First-principles data

* triclinic CuPdCl4 (P-1): r2SCAN+rVV10 shifted to the HSE06 gap static refractive index n(0) 2.07, ε_∞ 4.30, index of refraction n for 589 nm light 2.20, long-wavelength Δn 0.536, birefringence at a wavelength of 589 nm 0.688, photon energy at which the direct absorption coefficient reaches 1 μm⁻¹ 2.61 eV
* LiPbBrCl2 (Cmcm): r2SCAN+rVV10 ⟨V_Bader⟩(Li) 3.9 Å3, ⟨V_Bader⟩(Pb) 23.9 Å3, ⟨V_Bader⟩(Br) 37.3 Å3, ⟨V_Bader⟩(Cl) 30.8 Å3
* rhombohedral Au2GeBi (R-3m): r2SCAN meta-GGA average Bader charge of Au -0.56 e, average Bader charge of Ge 0.47 e, average Bader charge of Bi 0.66 e
* Hf2RuSi2 (C2/m): r2SCAN meta-GGA formation energy from the elements -0.9 eV atom⁻¹
* monoclinic C11H13FO4 (C2): r2SCAN+rVV10 calculated E_g 4.3 eV
* tetragonal Sc4Pd3Ag (P4/mmm): r2SCAN meta-GGA optical dielectric constant (real part, 633 nm) -4.9, Im(ε) at 633 nm 5.5
* trigonal Pt2ZnIn2 (P-3m1): r2SCAN meta-GGA average interband contribution to Im(ε) in the 800–2500 nm range 16
* orthorhombic Sr2GeTeSe5 (Cmc2_1): r2SCAN+rVV10 density of states at the Fermi level 0.11 per eV per atom
* hexagonal Sr7H12Br2 (P-6): r2SCAN meta-GGA H 1s electron count per atom (filled states) 1.6, normalized first moment of the occupied H 1s projected density of states about the VBM -0.91 eV, Br 4p electron count per atom (filled states) 5.8, normalized first moment of the occupied Br 4p projected density of states about the VBM -2.79 eV
* β-PtI2 (P2_1/c): r2SCAN+rVV10 valence-band hole effective mass at an angle of 15° to c 1.4 m₀, hole effective mass at 15 degrees from the direction perpendicular to the bc plane 2.0 m₀, hole effective mass along the b axis 4.8 m₀
* Li2MgPd2ZnGa2 (P-4m2): r2SCAN meta-GGA position of the reflectivity dip 480 nm, dip reflectance 35 %
* Sr6In2O (Fm-3m): r2SCAN meta-GGA R at λ = 450 nm 53 %, R at λ = 550 nm 45 %, R at λ = 633 nm 46 %, R at λ = 650 nm 46 %